Computed values

adsorbate-free Cu(111) paired with AlN(0001) bearing one NH2 or NH3 on each surface Al atom in a 3:1 ratio, initial uptake of HfCl4 after the inhibitor 3-hexyne (100 Pa; a full layer wherever it stays), precursor at 10 Pa
functional: transition-state theory on rev-vdW-DF2//r2SCAN+rVV10 (no better than guessing on published processes)
remark: this method missed its lab check on sticking probabilities; first steps on ideal surfaces, not a film's selectivity; the limits are for a further step that takes 1 s or no time; this approach missed its lab check on selectivity; uptake on Cu(111) is rough
lower limit of log10 of the uptake rate on Cu(111) over that on AlN (150 °C): -8.0
lower limit of log10 of the uptake rate on Cu(111) over that on AlN (250 °C): -12.0
lower limit of log10 of the uptake rate on Cu(111) over that on AlN (350 °C): -8.9
upper limit of log10 of the uptake rate on Cu(111) over that on AlN (150 °C): 0.8
upper limit of log10 of the uptake rate on Cu(111) over that on AlN (250 °C): -0.9
upper limit of log10 of the uptake rate on Cu(111) over that on AlN (350 °C): 2.1